Formula, Symmetry, Theory, Remark, Energy relative to the fluorite phase [meV/atom]
monoclinic HfO2, P21/c, DFT-PBEsol, doubtful: it includes the strain energy of another functional's geometry, -58.71
t-zirconia, -, DFT-r2SCAN, doubtful: it includes the strain energy of another functional's geometry, -28.40